PET-OMat-S (machine-learned potential) run on PbCu2S2 (space group I4/mmm) finished: ΔEf = -0.3 eV per atom
r²SCAN run on In₄NP₂Sb (space group No. 115) finished: ΔEf = -0.1 eV per atom
PET-OMat-S (machine-learned potential) run on MgMnS2 (space group Cm) (remark: not the ground state) finished: ΔEf = -0.9 eV per atom
PBE+U run on FeInCo₃O₆ (space group No. 8) finished: ΔEf = -1.6 eV per atom
PET-MAD-S 1.6 (machine-learned potential) run on Re2SSe3 (space group P3m1) (remark: doubtful: it includes the strain energy of another functional's geometry) finished: ΔEf = -0.1 eV per atom
AM05 run on CaMgTe2Se8 (space group I-4) (remark: doubtful: it includes the strain energy of another functional's geometry) finished: ΔEf = -0.3 eV per atom
PBE+D3(BJ) run on ZrCaO₂I₂ (space group No. 99) finished: ΔEf = -2.6 eV per atom
GGA-PBEsol run on Nb2WMo2 (space group R-3m) finished: ΔEf = -0.1 eV per atom
GGA-PBEsol run on TaSiCSn (space group P3m1) finished: ΔEf = 0.5 eV per atom
GGA-PBE run on NiZn₂H₄ (space group No. 65) (remark: doubtful: it includes the strain energy of another functional's geometry) finished: ΔEf = 0.2 eV per atom
GGA-PBEsol run on silicon(IV) sulfide (space group No. 180) finished: ΔEf = -0.4 eV per atom; vs measured: SiS2 (Ibam): formation enthalpy -250.6 kJ/mol, or -0.8658 eV/atom (298 K)
GGA-PBEsol run on PbGe₅Si₁₀ (space group No. 1) finished: ΔEf = 0.1 eV per atom